Computed values

Compound	Space group	Case	Theory	Hydrostatic stress per unit linear strain (3B, three times the bulk modulus) [GPa]
SiC	F-43m	in hydrostatic tension	r²SCAN	682